Computed values

formula, system, method, remark, activation energy from the adsorbed reactant [eV]
metal–ligand bond cleavage on Ru(0001) (Ru(cyclo[CCHCHCHCHCH])(chd)* → Ru(chd)* + cyclo[CCHCHCHCHCH]*), "chd: 1,3-cyclohexadiene", r²SCAN+rVV10//rev-vdW-DF2, the same calculation in rev-vdW-DF2 missed its lab check, 0.49
the reaction CH3C(CH3)NH2* → CH3C(CH3)NH* + H* on Rh(111), -, r²SCAN+rVV10//rev-vdW-DF2, the same calculation in rev-vdW-DF2 missed its lab check; the slab's lower magnetic state isn't used, 1.23
elementary step MoO2Br2* → MoOBr2* + O* on O-covered Mo(110) with 6.2 preadsorbed O atoms per nm², slab cell with a surface area of 1.12 nm², rev-vdW-DF2, "this method missed its lab check on clean surfaces' barriers; the layer rearranges into a higher form than its reference, and a lower one may exist; it may split as it lands", 0.52